Computed values

HfTa2NbC4 (Pmm2), Ti substituting for Ta (site 2 of 2), 1 in 8
functional: MACE-MPA-0 (machine-learned potential)
substitution energy E_sub: -0.6 eV

CaZrIr4Si4 (P4/mmm), Bi substituting for Si (site 2 of 2), 1 in 16
functional: PET-MAD-S 1.6 (machine-learned potential)
substitution energy E_sub: 2.9 eV

In5ZnCa (#123), Sn substitutional on Zn (Sn_Zn), 1 in 4
functional: vdW-DF3-opt2
remark: doubtful: it includes the strain energy of another functional's geometry
substitution energy E_sub: 0.3 eV

Nb4Ti2N3 (#8), Sb substitutional on Nb (Sb_Nb) (site 3 of 3), 1 in 12
functional: HSE06
remark: doubtful: it includes the strain energy of another functional's geometry
substitution energy E_sub: 3.9 eV

NiPdGe (#129), In substitutional on Ni (In_Ni), 1 in 8
functional: GGA-PBEsol
substitution energy E_sub: 2.8 eV

beta-diniobium carbide, Ti substitutional on Nb (Ti_Nb), 1 in 18
functional: r²SCAN
substitution energy E_sub: -0.1 eV

sodium permanganate (#14), Cr substitutional on Mn (Cr_Mn), 1 in 4
functional: HSE06
substitution energy E_sub: -1.7 eV

Sr5RhAg2 (P-1), Au substituting for Rh, 1 in 4
functional: GGA-PBEsol
substitution energy E_sub: -1.2 eV

Mg2ZnWO6 (R3), Au substituting for Mg (site 2 of 2), 1 in 8
functional: LDA
remark: doubtful: it includes the strain energy of another functional's geometry
substitution energy E_sub: 7.9 eV

Ag3Au2Mg4 (#164), Cd substitutional on Ag (Cd_Ag) (14-fold site), 1 in 12
functional: HSE06
substitution energy E_sub: -0.1 eV

Ga3Ru2La (#191), Zn substitutional on Ga (Zn_Ga), 1 in 18
functional: r²SCAN
substitution energy E_sub: 0.4 eV

chalcopyrite copper gallium sulfide, Be substitutional on Cu (Be_Cu), 1 in 8
functional: PET-OMat-S (machine-learned potential)
substitution energy E_sub: -0.2 eV

PtZrHfSe6 (#156), Sb substitutional on Se (Sb_Se) (site 6 of 6), 1 in 24
functional: r2SCAN+rVV10
substitution energy E_sub: 0.8 eV

Pt2HfSSe5 (#156), P substitutional on Se (P_Se) (site 5 of 5), 1 in 20
functional: rVV10
substitution energy E_sub: 1.4 eV

NbRu3 (I4/mmm), Ir substituting for Ru (site 2 of 2), 1 in 24
functional: GGA-PBEsol
substitution energy E_sub: -0.8 eV

Zn2HfY (#123), Hg substitutional on Zn (Hg_Zn), 1 in 16
functional: GAM
remark: doubtful: it includes the strain energy of another functional's geometry
substitution energy E_sub: 0.8 eV